Q: What does r2SCAN give for Rh2MgYSi2 (#164)?
A: The resistivity–mean free path product along the worst axis is 18.4 ×10⁻¹⁶ Ω m².

Q: What does r2SCAN give for Au5PtLa6 (#71)?
A: The resistivity–mean free path product along the worst axis is 15.9 ×10⁻¹⁶ Ω m².

Q: What does r2SCAN give for CrSn2 (Fddd)?
A: The resistivity–mean free path product along the worst axis is 28.8 ×10⁻¹⁶ Ω m².

Task: estimate the r2SCAN result for ordered Zr0.5Ti0.5Mo7 (#65).
Answer: resistivity–mean free path product along the worst axis 11.7 ×10⁻¹⁶ Ω m²

Q: What does r2SCAN give for Cu2Rh7Y3 (#166)?
A: The resistivity–mean free path product along the worst axis is 45.3 ×10⁻¹⁶ Ω m².

Q: What does r2SCAN give for Al2Pt4Pd3 (#12)?
A: The resistivity–mean free path product along the worst axis is 15.4 ×10⁻¹⁶ Ω m².

Task: estimate the r2SCAN result for Ga2Ir4FeMn (#123).
Answer: resistivity–mean free path product along the worst axis 26.8 ×10⁻¹⁶ Ω m² and current spin polarization 91 %

Q: What does r2SCAN give for Zr6IrBi2 (P-62m)?
A: The resistivity–mean free path product along the worst axis is 47.4 ×10⁻¹⁶ Ω m².